Simulation summary

clean TiN(100), N atom (in C9H17HfN2; bonded to 2 C and Hf, and to Ti of the surface; one of 2 alike) of the adsorbed product of the step HfCp(NMe2)3 → Hf(C5H5)(NMe2)2* + NMe2*, adsorption density 0.86 nm⁻² | r2SCAN ΔSCF on r2SCAN+rVV10 geometries (remark: its lab check passed, but had no case like this; the program warned about the relaxation's electronic state; the product may have lower forms) | initial-state contribution to the N 1s core-level shift relative to the substrate peak: 0.94 eV
c-silicon, Ge$_{\mathrm{Si}}$-N$_{\mathrm{Si}}$, charge +1, atom: N with 3 Si at 1.97 Å and 1 Ge at 2.34 Å, part of the defect | r2SCAN ΔSCF (remark: such values missed their lab check; one k-point can split like atoms by about 0.3 eV) | N 1s BE shift due to initial-state effects, relative to the N-on-Si defect at q = -1: 2.21 eV